Computed values

When orthorhombic Sr7GeN6 in Pbcn is calculated with r²SCAN, the enthalpy of formation is -0.76 eV atom⁻¹. When α-quartz-type gallium orthoarsenate is calculated with r2SCANh, the static k value is 5.8. When Sc3Pt4Zn in P4/mmm is calculated with r²SCAN, the mass per unit volume is 12.14 g/cc, the E_compound − E_competing phases is 27 meV atom⁻¹, the cohesive energy (E_coh) is 5.69 eV atom⁻¹ and the electronic DOS g(EF) is 0.40 per eV per atom. When chalcopyrite BeGeP2 is calculated with r²SCAN, the static k value is 10.7. When CaMg2N2 in P-3m1 is calculated with HSE, the magnetization M is 0.00 μB per atom. We ran HSE on CuInAl4S8 in R3m and found that its HSE06 BTE lattice thermal conductivity κL in the best-conducting direction at 300 K is 4.99 W m⁻¹ K⁻¹. When cubic Cu2ZnGa in Fm-3m is calculated with r²SCAN, the modulus of elasticity in shear is 40 GPa and the modulus of elasticity is 109 GPa. When tetragonal Rb2V3O8 in P4bm is calculated with r2SCAN+U, the MFP above which phonons contribute half of κL at 300 K from the Boltzmann transport equation with r²SCAN+U is 1.2 nm and the relative weight of four-phonon processes in the scattering of heat-conducting phonons at 300 K (r2SCAN+U Boltzmann transport) is 24.5 %.